r2SCAN on r2SCAN+rVV10 geometries gives a C atom (bonded to 2 H and O, and to O of the surface) of intact adsorbed HCHO on hydroxylated m-HfO$_2$($\bar{1}$11) slab with 2.3 singly coordinated and 2.3 bridge-bonded OH groups per nm² of surface (θ = 0.76 nm⁻²) (remark: a bond of the surface opens) a Bader charge of C (ground state) of 1.09 e, a Bader charge of C (with the core hole, counting its charge) of -0.02 e and an adsorbate's gain of Bader electrons with the core hole (which overstates the charge transfer) of 0.66.
r2SCAN on r2SCAN+rVV10 geometries predicts that a C atom (in C2H6AlO; bonded to 3 H and Al) of the adsorbed product of the step O-AlMe2* + N2O → O-AlMe(OMe)* + N2 (earlier: AlMe3 monomer binds at O-H and loses Me as CH4) on OH-terminated α-cristobalite SiO$_2$(101) bearing 4.9 single Si–OH groups per square nanometer (θ = 0.61 nm⁻²) (remark: the product may have lower forms) has a Bader charge of C (ground state) of -0.71 e, a Bader charge of C (with the core hole, counting its charge) of -1.37 e and an adsorbate's gain of Bader electrons with the core hole (which overstates the charge transfer) of 0.09.